Computed values

LAK on r²SCAN geometries run on amorphous In-Ga oxide (In:Ga = 1:1), O atom (of a hydroxyl; neighbours Ga at 1.95 Å (which has 5 O), In at 2.16 Å (5 O); H at 0.975 Å; 0.98 Å from the defect) at interstitial H (charge +1; as a hydroxyl; nearest metals Ga at 2.4 Å, Ga at 2.4 Å, In at 2.8 Å, In at 2.9 Å and Ga at 3.0 Å) (remark: such values missed their lab check; a learned potential made the glass; includes a lasting rearrangement of the glass) finished: nuclear quadrupole coupling constant C_Q of ¹⁷O = -5.13 MHz, ηQ = 0.80
r²SCAN run on amorphous Ga-Zn oxide (Ga:Zn = 2:1), O atom (bonded to 2 Ga and 1 Zn; 3.16 Å from the defect) at an O vacancy holding two H (charge +2; as one H on metal and a hydroxyl; the missing O was bonded to 2 Ga and 2 Zn; nearest metals Ga at 1.9 Å, Zn at 1.9 Å, Ga at 2.4 Å, Zn at 2.5 Å and Zn at 3.3 Å) (remark: such values missed their lab check; a learned potential made the glass) finished: nuclear quadrupole coupling constant C_Q of ¹⁷O = 5.16 MHz, ηQ = 0.81
HSE06 on r²SCAN geometries run on low-density amorphous structure of InGaZnO4 at 5.53 grams per cubic centimetre, O atom (bonded to 2 In and 1 Ga; 3.38 Å from the defect) at an O vacancy holding two H (charge 0; as two H on metals; the missing O was bonded to 3 In and 1 Ga; nearest metals Ga at 1.9 Å, In at 2.3 Å, In at 2.4 Å, In at 2.8 Å and Zn at 3.3 Å) (remark: such values missed their lab check; a learned potential made the glass; includes a lasting rearrangement of the glass) finished: nuclear quadrupole coupling constant C_Q of ¹⁷O = 5.27 MHz
r²SCAN run on amorphous In-Ga oxide (In:Ga = 1:5), O atom (bonded to 3 Ga; 3.42 Å from the defect) at interstitial H (charge +1; as a hydroxyl; nearest metals Ga at 2.5 Å, Ga at 2.6 Å, In at 2.8 Å, Ga at 2.8 Å and Ga at 2.8 Å) (remark: such values missed their lab check; a learned potential made the glass; includes a lasting rearrangement of the glass) finished: nuclear quadrupole coupling constant C_Q of ¹⁷O = 5.18 MHz, ηQ = 0.34
r²SCAN run on amorphous InGaZnO_x (In/Ga/Zn molar ratio 10/1/1), O atom (bonded to 4 In; 2.72 Å from the defect) at an O vacancy (charge +2; the missing O was bonded to 4 In; nearest metals In at 2.1 Å, In at 2.4 Å, In at 2.4 Å, In at 2.7 Å and In at 3.6 Å) (remark: such values missed their lab check; a learned potential made the glass; the sign means little, as η is near 1) finished: nuclear quadrupole coupling constant C_Q of ¹⁷O = 2.30 MHz, ηQ = 0.97
r²SCAN run on amorphous indium zinc oxide with an atomic In:Zn ratio of 1:5, O atom (bonded to 4 Zn at 1.92 to 2.18 Å), defect-free, quenched sample 5 (remark: such values missed their lab check; a learned potential made the glass) finished: nuclear quadrupole coupling constant C_Q of ¹⁷O = 5.09 MHz, ηQ = 0.27
HSE06 on r²SCAN geometries run on amorphous indium zinc oxide with an atomic In:Zn ratio of 5:1, O atom (bonded to 4 In; 3.94 Å from the defect) at interstitial H (charge +1; as a hydroxyl; nearest metals In at 2.5 Å, In at 2.6 Å, In at 2.7 Å, In at 2.8 Å and Zn at 2.9 Å) (remark: such values missed their lab check; a learned potential made the glass) finished: nuclear quadrupole coupling constant C_Q of ¹⁷O = 2.54 MHz
LAK on r²SCAN geometries run on amorphous In-Ga-Zn oxide (In:Ga:Zn = 5:1:3), O atom (neighbours Zn at 1.87 Å (which has 4 O), In at 2.08 Å (5 O), In at 2.12 Å (5 O); 2.62 Å from the defect) at an O vacancy holding one H (charge -1; as H on metal; the missing O was bonded to 3 In and 1 Zn; nearest metals In at 2.0 Å, In at 2.0 Å, Zn at 2.3 Å, In at 2.5 Å and In at 3.7 Å) (remark: such values missed their lab check; a learned potential made the glass; it may ionize in a larger cell; metals trap two of the electrons, and in HSE06 such forms are almost never as stable as charge +1) finished: nuclear quadrupole coupling constant C_Q of ¹⁷O = 2.65 MHz, ηQ = 0.61